At the HSE06 level, Al₂SiGeO₆ in P31m shows a formation energy from the elements of -2.6 eV atom⁻¹.